First-principles data

XeF2 on Si(100)(2×1) with a single NH2 and a single H on each dimer, the NH2 groups aligned on one side of the row, coverage 0.85 per nm², intact
functional: r²SCAN+rVV10
remark: at best metastable, as a reacted form is lower in r2SCAN+rVV10
deformation energy of the surface: 0.07 eV
deformation energy of the adsorbate: 0.00 eV
interaction energy of the deformed adsorbate and surface: -0.41 eV
nonlocal dispersion term of the adsorption energy: -0.18 eV
zero-point energy change on adsorption: 0.01 eV
highest harmonic wavenumber of the adsorbate: 521 cm-1

MeOH adsorbed on Pt(111), with a quarter layer of O in fcc hollows (2×2), coverage 0.94 per nm², intact
functional: r²SCAN+rVV10
deformation energy of the surface: 0.06 eV
deformation energy of the adsorbate: 0.02 eV
interaction energy of the deformed adsorbate and surface: -0.86 eV
nonlocal dispersion term of the adsorption energy: -0.27 eV
zero-point energy change on adsorption: 0.06 eV
highest harmonic wavenumber of the adsorbate: 3666 cm-1

acetic acid adsorbed on AlN(10-10), with one OH on each top Al and one H on each top N, coverage 1.08 per nm², intact
functional: r²SCAN+rVV10
remark: the surface is metastable, as it has a lower form
deformation energy of the surface: 0.40 eV
deformation energy of the adsorbate: 0.13 eV
interaction energy of the deformed adsorbate and surface: -1.43 eV
nonlocal dispersion term of the adsorption energy: -0.23 eV

CHF3 on GaN(0001) with 75% of top Ga sites capped by OH and 25% by H2O, coverage 0.95 per nm², intact
functional: r²SCAN+rVV10
remark: the slab has an unscreened polarization field; the surface is metastable, as it has a lower form
deformation energy of the surface: 0.13 eV
deformation energy of the adsorbate: 0.01 eV
interaction energy of the deformed adsorbate and surface: -0.47 eV
nonlocal dispersion term of the adsorption energy: -0.15 eV
zero-point energy change on adsorption: 0.02 eV
highest harmonic wavenumber of the adsorbate: 3126 cm-1